Calculations on W2Mo8AlNi in P-1, no. 2 with TM yield a near-Fermi-level density of states (DOS, window half-width ≈ 0.4 eV) of 0.836 states/eV per atom.
With HSE, we obtain for GeSi3C3Sn in P3m1, no. 156 a near-Fermi-level density of states (DOS, window half-width ≈ 0.4 eV) of 0.084 states/eV per atom.
Calculations on Rh substituting for Nb in NbO in Pm-3m (1 in 12) with r²SCAN yield a near-Fermi-level density of states (DOS, window half-width ≈ 0.4 eV) of 0.369 states/eV per atom, a spin polarization near E_F of 2.08 %, a net spin magnetisation per cell of 1.138 μ_B and a maximum site-projected spin moment of 0.923 μ_B.
Calculations on a neutral Si antisite on the Au site (SiAu) (8-fold site) in CaAu6Si2 in P4/mmm, no. 123 (simulation box of 36 atoms) with r2SCAN+SOC yield a near-Fermi-level density of states (DOS, window half-width ≈ 0.4 eV) of 0.296 states/eV per atom.